Ca2Zr3C2O3 (R-3m, no. 166) (spin-orbit: if heavy) was studied in r2SCAN, where its line resistivity at 8 nm linewidth and 300 K (square cross-section, r2SCAN with any spin-orbit coupling correction) equals 28.2 μΩ-cm. Sc4TiB4N3 (P-3m1, no. 164) (spin-orbit: if heavy) was studied in r2SCAN, where its line resistivity at 8 nm linewidth and 300 K (square cross-section, r2SCAN with any spin-orbit coupling correction) equals 47.8 μΩ-cm. Within r2SCAN, Ti5InGaC3 (R3m, no. 160) (spin-orbit: if heavy) is found to have a line resistivity at 8 nm linewidth and 300 K (square cross-section, r2SCAN with any spin-orbit coupling correction) of 20.5 μΩ-cm. Within r2SCAN, ZrTiN (Pmmn, no. 59) is found to have a line resistivity at 8 nm linewidth and 300 K (square cross-section, r2SCAN with any spin-orbit coupling correction) of 36.7 μΩ-cm, a Drude relaxation time at 300 K of 7.9 fs, a ρ_ph(77 K) from Ziman's formula (r2SCAN, with any SOC correction) of 4.93 μΩ-cm, a plasma energy ħω_p (r2SCAN) of 3.90 eV, a relative increase in electron-phonon resistivity with temperature at 300 K in r²SCAN (spin-orbit correction included, if any) of 0.399 % per K and a ratio of worst-direction to best-direction resistivity in r2SCAN, after any SOC correction of 2.23.